r²SCAN predicts that Hf<sub>2</sub>SbAs (R3m) has an elastic tensor component C<sub>11</sub> of 182 GPa, an elastic tensor component C<sub>12</sub> of 69.1 GPa, an elastic tensor component C<sub>13</sub> of 96.9 GPa, an elastic tensor component C<sub>33</sub> of 195 GPa, an elastic tensor component C<sub>44</sub> of 100 GPa and an elastic tensor component C<sub>14</sub> of -20.3 GPa. r²SCAN gives Ta<sub>2</sub>Co<sub>3</sub>Ge (P6<sub>3</sub>/mmc) an elastic tensor component C<sub>11</sub> of 395 GPa, an elastic tensor component C<sub>12</sub> of 134 GPa, an elastic tensor component C<sub>13</sub> of 134 GPa, an elastic tensor component C<sub>33</sub> of 389 GPa and an elastic tensor component C<sub>44</sub> of 83.1 GPa. r²SCAN gives CoIr5 (Cmmm) an elastic tensor component C<sub>11</sub> of 548 GPa, an elastic tensor component C<sub>12</sub> of 226 GPa, an elastic tensor component C<sub>13</sub> of 235 GPa, an elastic tensor component C<sub>22</sub> of 548 GPa, an elastic tensor component C<sub>23</sub> of 234 GPa and an elastic tensor component C<sub>33</sub> of 542 GPa. r²SCAN predicts that NiCuGa (Cm) has an elastic tensor component C<sub>46</sub> of -36.6 GPa. r²SCAN predicts that alpha-Na<sub>2</sub>PtO<sub>3</sub> (C2/c) has an elastic tensor component C<sub>44</sub> of 56.8 GPa, an elastic tensor component C<sub>55</sub> of 56.3 GPa, an elastic tensor component C<sub>66</sub> of 72.2 GPa, an elastic tensor component C<sub>15</sub> of 19.5 GPa, an elastic tensor component C<sub>25</sub> of -18.0 GPa and an elastic tensor component C<sub>35</sub> of 0.8 GPa. r²SCAN+rVV10 gives SrInAlS<sub>4</sub> (Cmcm) (remark: elastically unstable) an elastic tensor component C<sub>44</sub> of -5.6 GPa, an elastic tensor component C<sub>55</sub> of 10.2 GPa and an elastic tensor component C<sub>66</sub> of 7.8 GPa. r²SCAN predicts that PtRhF<sub>6</sub> (P-1) has an elastic tensor component C<sub>44</sub> of 40.8 GPa, an elastic tensor component C<sub>55</sub> of 49.9 GPa, an elastic tensor component C<sub>66</sub> of 27.7 GPa, an elastic tensor component C<sub>14</sub> of 18.7 GPa, an elastic tensor component C<sub>15</sub> of -3.6 GPa and an elastic tensor component C<sub>16</sub> of 1.5 GPa. r²SCAN predicts that Co<sub>4</sub>Ni (I4/m) has an elastic tensor component C<sub>11</sub> of 300 GPa, an elastic tensor component C<sub>12</sub> of 153 GPa, an elastic tensor component C<sub>13</sub> of 185 GPa, an elastic tensor component C<sub>33</sub> of 288 GPa, an elastic tensor component C<sub>44</sub> of 146 GPa and an elastic tensor component C<sub>66</sub> of 114 GPa. r²SCAN+rVV10 gives Ag<sub>3</sub>SF<sub>6</sub> (Cmc2<sub>1</sub>) an elastic tensor component C<sub>11</sub> of 56.5 GPa, an elastic tensor component C<sub>12</sub> of 32.9 GPa, an elastic tensor component C<sub>13</sub> of 29.4 GPa, an elastic tensor component C<sub>22</sub> of 34.1 GPa, an elastic tensor component C<sub>23</sub> of 25.2 GPa and an elastic tensor component C<sub>33</sub> of 55.8 GPa. r²SCAN predicts that La<sub>6</sub>InSn (P4/mmm) has an elastic tensor component C<sub>11</sub> of 63.2 GPa, an elastic tensor component C<sub>12</sub> of 26.8 GPa, an elastic tensor component C<sub>13</sub> of 26.9 GPa, an elastic tensor component C<sub>33</sub> of 63.6 GPa, an elastic tensor component C<sub>44</sub> of 29.7 GPa and an elastic tensor component C<sub>66</sub> of 29.1 GPa. r²SCAN predicts that ScTi<sub>2</sub>Pt<sub>9</sub> (P4/mmm) has an elastic tensor component C<sub>11</sub> of 353 GPa, an elastic tensor component C<sub>12</sub> of 192 GPa, an elastic tensor component C<sub>13</sub> of 190 GPa, an elastic tensor component C<sub>33</sub> of 351 GPa, an elastic tensor component C<sub>44</sub> of 139 GPa and an elastic tensor component C<sub>66</sub> of 141 GPa. r²SCAN+rVV10 predicts that C<sub>6</sub>H<sub>20</sub>Br<sub>2</sub>N<sub>2</sub>O<sub>2</sub> (P-1) has an elastic tensor component C<sub>45</sub> of -0.1 GPa, an elastic tensor component C<sub>46</sub> of -0.5 GPa and an elastic tensor component C<sub>56</sub> of -1.4 GPa.